Calculations on a (11-20)-oriented surface of rhombohedral NiRu (No. 166) (9.2-Å-thick slab) with PBE yield a mean distance to the nearest neighbour of 2.507 Å, a distance between the film's outermost nuclei of 7.637 Å and a shortest distance between two atoms of 2.473 Å.